First-principles data

Crystal & Symmetry & System & Theory & Remark & Result & experiment \\
\hline
tetragonal PdAuPb4 & I422 & - & PET-OMAD-S (machine-learned potential) & - & bulk modulus B0 64 GPa & - \\
monoclinic Ge2Si & Pm & neutral Si-site vacancy (site 1 of 4), Si-rich limit, 24-atom supercell & MS2 & doubtful: it includes the strain energy of another functional's geometry & defect formation enthalpy ΔHf 2.96 eV & - \\
LiGaTe2 & R3m & (11-20) surface, 8.7 Å film & DFT (PBEsol) & - & average nearest-neighbor distance ⟨dNN⟩ 2.573 angstrom; vertical distance between the film's topmost and bottommost nuclei 7.850 angstrom; shortest nearest-neighbor distance 2.465 angstrom & - \\
monoclinic TiSnS2Se2 & P2/m & 2D sheet, 1 monolayer & PBE+D3(BJ) & - & near-Fermi-level density of states (DOS, window half-width ≈ 0.2 eV) 0.204 states/eV per atom & - \\
cubic CaCl2 (calcium dichloride) & Fm-3m & (1 1 1) slab, 11.5 Å thick layer & SCAN & doubtful: it includes the strain energy of another functional's geometry & surface energy σ 0.23 J/m2 & - \\
PtNi2Al3 & Cmmm & Ga substituting for Al (14-fold site), 8.33% Ga & DFT (PBEsol) & - & lattice parameter a 4.126 angstrom; cell parameter along the b axis 12.33 angstrom; c-axis lattice parameter 2.989 angstrom; avg. dopant–NN distance (14 neighbors) 2.717 angstrom; ΔV/V (per-atom volumes) 0.074 % & - \\
V2Mn & P-3m1 & (0001) surface, 5.2 Å film & DFT (PBE) & doubtful & vacuum work function 3.64 eV & - \\
orthorhombic TiPtCuAl3 & Amm2 & - & EAM (force field) & doubtful: it relaxed to a cell whose proportions differ from the given one's by over 8% & average volume per atom 15.3 Å^3/atom & - \\
wurtzite ZnTe & P63mc & (11-20) surface, 10.9 Å film & r2SCAN meta-GGA & doubtful: it includes the strain energy of another functional's geometry & surface energy σ 0.28 J/m2 & ZnTe (F-43m): surface energy = 0.56 J/m² ((110) face, fracture energy, fracture experiments) \\
Co2NiSi6 & P-3m1 & (11-20) surface, 7.6 Å film & DFT (PBE) & - & near-Fermi-level density of states (DOS, window half-width ≈ 0.2 eV) 0.549 states/eV per atom & - \\
YMoSe3 & P3m1 & sheet, 2 layers & DFT-LDA & doubtful & vacuum work function 6.11 eV & - \\
monoclinic TaNbV2O10 & Pm & - & DFT (PBEsol) & - & hole effective mass mh* harmonically averaged over directions 2.889 m_e & - \\
monoclinic Ga3AsBi2 & Cm & neutral Ga antisite on the As site, 30 atoms per supercell, pure elements as reference & DFT-LDA & doubtful: it includes the strain energy of another functional's geometry & defect formation enthalpy ΔHf 1.00 eV & - \\
rhombohedral TiCrC2(11-20) surface & R-3m & 5.9 Å thick layer & DFT (PBEsol) & - & vacuum work function 4.33 eV & - \\
β-trisilicon tetranitride(0001) surface & P6_3/m & 5.8 Å thick layer & PBE+D3 & - & theoretical Eg 2.37 eV & bulk Si3N4 (amorphous): band gap = 5.0 eV (298 K) \\
AlN & Fm-3m & (001) surface, 22.2 Å film & DFT (PBEsol) & - & surface energy σ 1.55 J/m2 & - \\